LiCo(SO4)(OH) in P21/c, #14
functional: r²SCAN+U
first-order pressure coefficient of the electronic gap: -15.8 meV/GPa
calculated derivative of the band gap with respect to ln V: 0.86 eV
calculated volume deformation potential of the minimum direct band gap: 0.81 eV
d ln M/d ln V: 0.03
bulk modulus under hydrostatic loading: 54.6 GPa